First-principles data

## Y5Ag (P4/mmm), (110) surface, 5.0 Å film
HSEsol results
density of states within about 0.2 eV of the Fermi level: 1.351 states/eV per atom

## Ti2Pd2In (P4/mbm)
r2SCAN+SOC results
density of states within about 0.2 eV of the Fermi level: 0.718 states/eV per atom

## Y2CrMoCSi2 (Cm), (010) surface, 9.3 Å film
PBEsol results
density of states within about 0.2 eV of the Fermi level: 0.590 states/eV per atom

## MnAuZn2 (I-4m2), (100) surface, 4.0 Å film
r²SCAN results
density of states within about 0.2 eV of the Fermi level: 0.518 states/eV per atom
largest spin moment on one atom: 4.397 μB

## Pt3Ni (R-3m)
r²SCAN results
density of states within about 0.2 eV of the Fermi level: 0.773 states/eV per atom
mean Fermi velocity: 5.163 10⁵ m/s
spin polarisation near the Fermi level: 10.10 %
largest spin moment on one atom: 1.116 μB

## Au2GeSb (R-3m), (11-20) surface, 5.9 Å film
SCAN+rVV10 results
density of states within about 0.2 eV of the Fermi level: 0.531 states/eV per atom

## LaRhNiAl2 (P4/nmm), (100) surface, 6.4 Å film
r²SCAN results
remark: doubtful
density of states within about 0.2 eV of the Fermi level: 0.710 states/eV per atom

## Mn2Rh3Ge (P-3m1), (11-20) surface, 4.2 Å film
HSE06 results
density of states within about 0.2 eV of the Fermi level: 0.308 states/eV per atom
spin polarisation near the Fermi level: -22.43 %
largest spin moment on one atom: 4.345 μB

## La6GeTe5 (C2/m), (010) surface, 20.2 Å film
PBEsol results
density of states within about 0.2 eV of the Fermi level: 0.561 states/eV per atom

## Ni3Sn (P63/mmc), (10-10) surface, 4.5 Å film
PBEsol results
density of states within about 0.2 eV of the Fermi level: 1.689 states/eV per atom

## ZrTaAlC (P6_3mc), (10-10) surface, 10.9 Å film
PBEsol results
density of states within about 0.2 eV of the Fermi level: 0.602 states/eV per atom

## TiW3 (R-3m), (0001) surface, 4.6 Å film
PBEsol results
density of states within about 0.2 eV of the Fermi level: 1.365 states/eV per atom